When Al3GaSe2S2Te2 in P1 is calculated with r2SCAN meta-GGA (remark: doubtful: two programs disagree under PBEsol), the average distance from each atom to its closest neighbor is 2.374 Å.
When the (010) facet of orthorhombic ordered HgSe0.5Te0.5 in Pmn2_1 (film 9.0 angstroms in thickness) is calculated with GW (G₀W₀@PBE), the calculated bandgap is 1.25 eV.